- BaMgAu (No. 129): WC (remark: doubtful: it relaxed to a cell whose proportions differ from the given one's by over 8%) atomic volume 28.1 Å³ per atom